Computed values

Compound, Case, Theory, Remark, Shortest bond from adsorbate Ga to surface Cl [Å], Largest change in Ga-C bond length on adsorption [Å]
"GaEt3 adsorbed on Ge(100)-(2×1), with one Cl on each dimer atom", "non-dissociative adsorption, θ = 0.78 nm⁻²", r2SCAN+rVV10, "at best metastable, as a reacted form is lower in r2SCAN+rVV10", 2.93, 0.012